## K (Im-3m), (111) surface, 16.6 Å film
GGA-PBE results
remark: doubtful: the k-mesh, or the interpolation on it, may be too coarse
density of electronic states g(E) within roughly 0.2 eV on either side of the Fermi level: 0.903 states/eV per atom

## Sc5GaN6 (C2/m), Sn substituting for Sc (site 1 of 3), 1 in 10
PET-OMat-S (machine-learned potential) results
substitution energy: 5.3 eV